Calculated properties

Within PBEsol, rutile HfO2 (P42/mnm) is found to have a lowest zone-centre optic mode frequency (negative when imaginary) of 92.09 cm-1. Within r2SCAN, Cl₂Li₅N (R-3m, rhombohedral) (-1.5% uniaxial strain along [1-100]) is found to have a lowest zone-centre optic mode frequency (negative when imaginary) of 104.7 cm-1, a ⟨ε∞⟩ of 3.391 and a static refractive index n(0) averaged over directions of 1.842. Within SevenNet-l3i5+D3(BJ) (machine-learned potential), TiPtS4 (P2/m) is found to have a lowest zone-centre optic mode frequency (negative when imaginary) of -75.71 cm-1. TiNi6Ge3Si3 (P-6m2) was studied in PET-OMat-S (machine-learned potential), where its lowest zone-centre optic mode frequency (negative when imaginary) equals -91.58 cm-1.